Calculated properties

| compound | symmetry | system | functional | remark | result |
|---|---|---|---|---|---|
| polar orthorhombic (Pca21) ZrO2 with Pb on 3.12% of the cation sites and compensating vacancies on 1.56% of the O sites | - | stress-free, one quasi-random Zr31PbO63 cell, uniform polarization reversal with the polar and spacer layers swapping roles | LDA | the same calculation in r2SCAN+rVV10 missed its lab check; real films switch at far lower fields | forward-switching intrinsic Ec, from the steepest gradient of the energy–polarization path 9.1 MV/cm; intrinsic coercive field for backward switching, from the steepest slope of the energy path 6.8 MV/cm |
| dissociation of adsorbed SiF2 into adsorbed SiF and F on O-precovered Mo(110) (10.7 O atoms per nm²) | - | 1.12 nm² cell | rev-vdW-DF2 | the layer has a lower arrangement that the search missed; the layer rearranges into a higher form than its reference, and a lower one may exist | Si–F distance in the transition state, breaking bond 2.16 Å; ν_imag of the transition state (magnitude, slab frozen) 227 cm-1; net adsorbate charge at the transition state from Bader analysis -0.55 e; ΔZPE‡ (forward) -0.03 eV |
| reaction [Co(CH2N5)(H2O)5]⁺ ⇌ [Co(CH2N5)(OH)(H2O)3] + H2O + H⁺ in aqueous solution | - | ligand, in any protonation state: 5-aminotetrazolate | ωB97M-V/SMD//B3LYP-D4 with 12 explicit outer waters | this method missed its lab check; the method's mean absolute error on like measurements is 1.6 log units | acid dissociation exponent at 25 °C 12.5; ΔrG⦵(25 °C) 71.2 kJ/mol |
| interstitial O at the (211) twin boundary in C11b MoSi2 | - | one solute atom per 0.85 nm² | r²SCAN | not checked against measurements | Rice-Wang ΔW_sep per solute, no solute migration to a better surface site after cleavage (< 0 embrittling) -1.90 eV; work of separation with solute minus that without, per area (solute not moved to another surface site after cleavage) -0.36 J/m2; segregation energy to the free surface from an interstitial site in bulk MoSi2, solute left where cleavage leaves it (negative if bound) -4.12 eV |
| zinc-blende CdS | - | Mg interstitial (Mg_i) | HSE06 | a further charge may be stable; a lower state may be missing; this method missed its lab check | highest thermodynamically stable charge state 2 e; lowest charge state that is stable 0.00 e |
| amorphous In-Ga mixed oxide with a molar In-to-Ga ratio of 1:1 | - | In atom (bonded to 4 O; 3.10 Å from the defect) at an O vacancy holding two H (charge 0; as two H on metals; the missing O was bonded to 2 In and 1 Ga; nearest metals Ga at 1.9 Å, In at 2.1 Å, In at 2.2 Å, Ga at 3.6 Å and In at 3.7 Å) | LAK on r²SCAN geometries | such values missed their lab check, which had only other elements; a learned potential made the glass | ¹¹⁵In NQCC (C_Q) -332 MHz |
| N occupying the oxygen site in amorphous 2:1:2 In-Ga-Zn oxide | - | - | r²SCAN | a learned potential made the glass; not checked against measurements, and a related check on crystals missed | SD over sites of the energy of incorporation from ½N2 into an existing oxygen vacancy (charge 0 before, -1 after, Fermi level at the conduction band edge) 0.45 eV; SD over sites of the energy of incorporation from ½N2 into an existing oxygen vacancy (charge +2 before, -1 after, Fermi level at the conduction band edge) 0.74 eV |
| the gas-phase ligand exchange NbCl5 + Al(C2H5)3 → Nb(C2H5)Cl4 + Al(C2H5)2Cl | - | - | ωB97M-V//ωB97X-D3(BJ) | not checked against measurements | H(TS) − ΣH(isolated starting reactants) at 298 K for step 2 of 2 on the singlet path -81.5 kJ/mol |
| CH3C(CH)CH3 on W(110) | - | - | rev-vdW-DF2 | - | net atoms-in-molecules (AIM) charge of the adsorbate -0.94 e; adsorption-induced work function change at a coverage of one adsorbate per 1.14 nm² -0.51 eV; upper end of the adsorbate's harmonic vibrational spectrum 3012 cm-1 |
| step from cyclo[C(C(CH2)(CH3))CH(O)CHC(CH2)CHCH]* and O* (initial state) to cyclo[C(C(CH2)2)CH(O)CHC(CH2)CHCH]* and OH* (final state) on the Ru(0001) facet | - | - | harmonic transition-state theory on RPBE//rev-vdW-DF2 | - | log10 of the forward rate constant in s⁻¹ at 200 °C, per site at unit coverages 1.8; log10 of the forward rate constant in s⁻¹ at 300 °C, per site at unit coverages 3.7; log10 of the forward rate constant in s⁻¹ at 400 °C, per site at unit coverages 5.1; lg(k_rev/s⁻¹) at 300 °C, site-normalised, unit coverages 4.5 |
| the gas-phase dissociative electron attachment e⁻ + ZrCpMe3 → ZrMe3 + Cp⁻ | - | - | PBE0-D3(BJ)//ωB97X-D3(BJ) | not checked against measurements | Eth (thermochemical, 0 K) 2.60 eV |
| amorphous InGaZnO4 quenched at 270 K/ps | - | O atom (bonded to 1 In and 3 Zn; 3.60 Å from the defect) at interstitial H (charge -1; as H on metal; nearest metals Zn at 1.6 Å, Ga at 2.4 Å, Ga at 2.6 Å, Zn at 3.3 Å and Zn at 3.4 Å) | r²SCAN | not checked against measurements; a learned potential made the glass; usually not the lowest form at this charge; includes a lasting rearrangement of the glass; without the cell's charged background, about 0.2 eV higher per unit of positive charge; with the core hole its sign may differ | initial-state O 1s core-level binding energy shift relative to the O average in the defect-free film -0.07 eV; initial-state ΔBE(O 1s) vs. the same atom without the defect -0.02 eV |
| Rh | - | Cr substitutional (CrRh) | PBEsol | this method missed its lab check | V_rel -2.0 Å³; rate of change of formation energy with (111) in-plane biaxial tensile strain 55 meV/%; ∂E_form/∂ε for [100] uniaxial loading with free lateral relaxation, tensile strain positive 14 meV/% |
| wurtzite GaN with Sc on 16.7% of the cation sites | - | (0001) film at +3% biaxial strain, one quasi-random Ga40Sc8N48 cell, uniform polarization reversal through the layered hexagonal structure | r²SCAN+rVV10 | - | Psp (half the switching charge along c) 113.2 μC/cm2; average displacement of the anions with respect to the cations 1.108 Å; average dynamical charge per anion along the switching path -3.11 e |
| amorphous Ta2O5 with 4.7 OH/nm² | - | reaction [C2H5O]* + Ru(EtCp)2 → EtCp* + [C2H5O]Ru(EtCp) (Ru(EtCp)2 = bis(ethylcyclopentadienyl)ruthenium) at a full inhibitor layer of ethanol (bound by EtOH + OH* → C2H5O* + H2O; 4.7 per nm²), 1.27 nm² cell | rev-vdW-DF2//r²SCAN+rVV10 | not checked against measurements; one patch of a glass that a learned potential made; the separated products may be too high; the slab has a lower form | E(separated products) − E(separated reactants) 2.54 eV |
| ferroelectric orthorhombic HfO2 | - | Ta incorporated on the Hf sublattice (TaHf), net spin 1 μB at charge 0 and 2 μB at charge -1 | HSE06 | such barriers missed their lab check, and real ones can be far lower | activation barrier for capture of an electron at charge 0, Marcus model 0.00 eV |
| adsorbate-free CoSi2 (111) facet ending in a Si–Co–Si sandwich | - | 1.10 nm² cell | r²SCAN+rVV10 | - | electron work function 5.33 eV |
| trigonal Al3Ni2 | P-3m1 | vacant Al site (VAl), the 1a Al site | LAK + defect scattering theory | not checked against measurements | Δρ0,avg/c in the dilute limit 17.2 μΩ cm per at.% |
| amorphous Ga-Zn mixed oxide with a molar Ga-to-Zn ratio of 1:1 | - | O atom (bonded to 2 Ga and 1 Zn; to 2 Ga and 2 Zn without the defect; 3.83 Å from the defect) at interstitial H (charge +1; as a hydroxyl; nearest metals Ga at 2.4 Å, Ga at 2.4 Å, Ga at 2.9 Å, Ga at 3.1 Å and Ga at 3.7 Å) | r²SCAN | not checked against measurements; a learned potential made the glass; without the cell's charged background, about 0.2 eV higher per unit of positive charge; with the core hole its sign may differ | initial-state O 1s core-level binding energy shift relative to the O average in the defect-free film 0.41 eV; initial-state ΔBE(O 1s) vs. the same atom without the defect 0.02 eV |
| gaseous Se(OEt)2 | - | name: diethoxoselenium | ωB97M-V//ωB97X-D3(BJ) | - | energy of the optimised cation relative to the vertically ionised molecule -0.47 eV |
| the gas-phase addition RuO4 + HCHO → RuO2(HCOO)(OH) | - | - | PBE0-D3(BJ)//ωB97X-D3(BJ) | not checked against measurements; spin-contaminated; part of the path wasn't followed, so the barrier may be higher | enthalpy of the singlet transition state relative to the separated reactants at 298 K 27.3 kJ/mol |
| AlF adspecies on the Al termination of Al3Ti(110) | - | - | rev-vdW-DF2 | this method missed its lab check | energy of adsorption (negative = exothermic) -1.86 eV; E_form (ref. Al(s), HF(g), H2(g)) -1.81 eV |
| Cu2O | Pn-3m | Er on Cu's site | HSE06 | spin-orbit coupling matters here, and is left out; a less sure level; 4f levels left out | (2+/1+) defect level above the top of the valence band 1.20 eV; (2+/1+) defect level below the bottom of the conduction band 0.84 eV |
| aqueous-phase scission of the silicon–germanium bond in Si(GeH3)F2-GeH3 (a molecular model for SiGe) by HF | - | 3 further explicit waters, etchant at 1 mol/L, associative path | ωB97M-V/C-PCM//B3LYP-D4 | this method missed its lab check; the change with temperature is unreliable; ωB97M-V's barriers for Ge and SiGe are far above those from measured etch rates | log10 of the per-bond transition state theory rate in s⁻¹ at 80 °C in 1 M etchant 0.2 |